Computed values

Er-Zn compound Er₂Zn₁₇ [No. 166] by r2SCAN meta-GGA => interband contribution to ε2 at 3 eV 23, interband contribution to ε2 at 5 eV 5.4